{"compound": "polar Pca2₁ phase of HfO2 with 3.12 cat.% Be and compensating vacancies on 1.56% of O sites", "system": "stress-free, single Hf31BeO63 special quasirandom structure, collective polarization reversal through the nonpolar tetragonal intermediate", "method": "DFT (r2SCAN)", "remark": "not checked against measurements; the tetragonal structure is distorted", "switching barrier [meV per formula unit]": 56.1, "energy of the reversed state relative to the start, with the dopants left in place [meV per formula unit]": 6.4, "spontaneous polarization (half the charge switched along c) [μC/cm²]": 48.4}
{"compound": "wz-GaN:Zn,Nb with 25% Zn and 12.5% Nb as percentages of all cation sites", "system": "zero external stress, single Ga30Zn12Nb6N48 SQS cell, lowest-lying free (unconstrained) switching path found, 48-f.u. cell", "method": "DFT (PBEsol)", "remark": "not checked against measurements", "switching barrier [meV per formula unit]": 80.8}